First-principles data

When Cd replacing Zn in ZnIr3W2 (P4/mmm) (1 out of 4) is calculated with MS-PBEl (remark: doubtful: it includes the strain energy of another functional's geometry), the substitution energy is 1.13 eV.
When Na substituting for Ba in 2H-BaNiO3 (P63/mmc) (1 in 6) is calculated with HSE06 (remark: doubtful: it includes the strain energy of another functional's geometry), the substitution energy is 6.17 eV.
We ran HSE06 on Cr substituting for W in WMoS2Se2 (Pmn21) (1 in 4) (remark: doubtful: it includes the strain energy of another functional's geometry) and found that its substitution energy is 1.77 eV.
When Se replacing O (site 2 of 3) in sulfur trioxide (P2_1/c) (1 out of 24) is calculated with rVV10, the substitution energy is 3.09 eV.